Compound, Space group, Method, Remark, Result
ordered LaI0.5Cl2.5, "Pm, No. 6", r²SCAN+rVV10, -, V_zz at the I nucleus 6.93 ×10²¹ V/m²; I quadrupolar asymmetry parameter η_Q 0.46; absolute value of eQV_zz/h at the iodine nucleus 115 MHz; highest pure quadrupole resonance frequency of iodine 33.3 MHz
Bi2AuPu, "P4/nmm, No. 129", r²SCAN+rVV10, -, calculated band gap 0.00 eV
Sc5PTe4, "R-3m, No. 166", r2SCAN, -, average Bader volume per Sc atom 12.2 Å3; average Bader volume per P atom 30.0 Å3; average Bader volume per Te atom 37.4 Å3
Sc2Ce2Si2O, "I4/mmm, No. 139", r2SCAN, -, formation energy -1.52 eV/atom
InLa3Te6, "Cmc21, No. 36", r²SCAN+rVV10, -, bulk modulus divided by modulus of rigidity 2.21; longitudinal sound velocity 3.27 km s⁻¹; transverse acoustic velocity 1.74 km s⁻¹; v_m 1.94 km s⁻¹; Debye temperature 174 K; minimum lattice thermal conductivity 0.34 W/(m K)
Cr3Se4, "P-3m1, No. 164", r²SCAN+rVV10, -, "perceptual lightness L* 61; a* value 3; yellowness (b*) -4; CIE 1976 a,b chroma 5"
V2FeAg2KO8, "P-3, No. 147", r²SCAN+U, -, shear modulus G 31.3 GPa; modulus of elasticity 84.2 GPa; Poisson's ratio 0.35; theoretical density 4.75 g/cm3; bulk modulus 85.4 GPa; Ranganathan–Ostoja-Starzewski anisotropy index 0.69
CuMoHf, "P4/nmm, No. 129", r2SCAN, -, reflectance dip wavelength 690 nm; minimum reflectance of the dip 49 %
GaAg2Se2S, "Cc, No. 9", r2SCAN, -, density of states at the Fermi energy 0.61 per eV per atom
Pb2NaRb3F9, "P-3m1, No. 164", r2SCAN, -, ρ × λ (worst axis) 818 ×10⁻¹⁶ Ω m²
AgPtZr, "I4mm, No. 107", r2SCAN, -, reflectance at a wavelength of 450 nm 37 %; reflectance at a wavelength of 550 nm 48 %; reflectance at a wavelength of 633 nm 48 %; reflectance at a wavelength of 650 nm 48 %
SrGe4O9, "P321, No. 150", r2SCAN, -, VB1–VB2 splitting 0.00 eV
Ba2RhZn, R3m, r²SCAN+rVV10, -, average volume per atom 35.4 Å³ per atom
UThRb2S6, "P21/c, No. 14", r²SCAN+rVV10, -, absolute value of eQV_zz/h at the thorium nucleus 86.6 MHz; highest pure quadrupole resonance frequency of thorium 24.0 MHz; V_zz at the U nucleus 1.09 ×10²¹ V/m²; U quadrupolar asymmetry parameter η_Q 0.73
Sr2Pd4As3P, P-4m2, r2SCAN, "metallic, and in good metals electrons carry most of the heat", bulk modulus divided by modulus of rigidity 3.07; longitudinal sound velocity 4.39 km s⁻¹; transverse acoustic velocity 2.09 km s⁻¹; v_m 2.35 km s⁻¹; Debye temperature 260 K; minimum lattice thermal conductivity 0.66 W/(m K)
Ga2PtRhLa, "P4/nmm, No. 129", r2SCAN, -, average net Bader charge per La atom 1.63 e; average net Bader charge per Rh atom -1.18 e; average net Bader charge per Pt atom -1.02 e; average net Bader charge per Ga atom 0.28 e
CeK2CsI8, "P2/m, No. 10", r²SCAN+rVV10, -, formation energy -1.42 eV/atom
Ho4O7BCl, "P21/c, No. 14", r2SCAN, -, hole eff. mass (11° from ab-plane normal) 5.4 m₀; effective mass of holes in the b direction 6.3 m₀; hole effective mass at 11° from the a axis 14 m₀
Bi2PtBa, "Cmmm, No. 65", r²SCAN+rVV10, -, Pt–Bi nearest-neighbor distance 2.77 Å; Ba–Pt nearest-neighbor distance 3.14 Å
InAg6Sr12, "Im-3, No. 204", r2SCAN, -, mean imaginary dielectric constant ε₂ due to interband transitions at wavelengths of 800 to 2500 nm 35
C10H18Cl3EuN2O5, "P-1, No. 2", r²SCAN+rVV10, -, average volume per atom 10.6 Å³ per atom
TiRbCl5, "Imm2, No. 44", HSE06, -, calculated band gap 3.71 eV
PTeO5, "Pnma, No. 62", r2SCAN, -, reflectance dip wavelength 500 nm; minimum reflectance of the dip 8 %
FeLuB4, "Pbam, No. 55", r2SCAN, -, magnetization M 0.00 μB/atom